DFT results

RPBE on rescaled r2SCAN geometries gives the H interstitial in Ta2C (No. 164) (p(H2) = 1 bar, compound formation neglected) (remark: not checked against measurements) a common logarithm of the equilibrium H-to-host atom ratio in solid solution at 100 °C of -3.0, a common logarithm of the equilibrium H-to-host atom ratio in solid solution at 400 °C of -3.2 and a common logarithm of the equilibrium H-to-host atom ratio in solid solution at 800 °C of -3.3.
HSE06 hybrid DFT predicts that a Ga dangling bond with two As and one O back-bond near the Al2O3/Ga-terminated GaAs(001) interface (0.8 Å into the GaAs from interface 1, the upper cation-terminated (001) face of GaAs against Al2O3, total charge +1, reaction: Ga-H → bare Ga + H in a nearby bond) (remark: one path at one site in one model; the bonds that change differ from those named; the products have a lower arrangement; not checked against measurements) has an energy of the final state relative to the neutral passivated site alone and a hole at the valence edge of GaAs of 1.10 eV.
DD-r2SCAN gives interstitial N in α-quartz SiO2 (P3221) (in its lowest form at each charge) (remark: not checked against measurements) a relaxation volume at charge -1, Fermi level at the top of the valence band of -4.2 Å3, a ΔV_rel (q = -1, EF = EC) of -24.9 Å3, a sensitivity of the defect formation energy to biaxial tensile strain in the (001) plane, charge state -1, electron chemical potential at the VBM of -16 meV/%, a rate of change of the formation energy with uniaxial-stress tensile strain along [100], q = -1, Fermi energy at the valence band edge, lowest value over orientations of -71 meV/% and a max. dE_f/dε over orientations (uniaxial stress ∥ [100], tensile ε > 0, q = -1, EF = E_VBM) of 30 meV/%.
r2SCAN meta-GGA gives interfacial Ag in the Cu(111)/SiO2(0001) coincidence interface (crystalline SiO2, α-quartz structure, O-terminated) (on the most open Cu position, 1 solute per 0.66 nm², 4:1 surface-cell ratio, 0° in-plane rotation, SiO2 under 2.8% and 2.8% strain) (remark: not checked against measurements; an idealized interface, with no sites tried inside the SiO2) a dopant or impurity segregation energy, bulk Cu substitutional site as zero (negative if trapped) of 0.41 eV.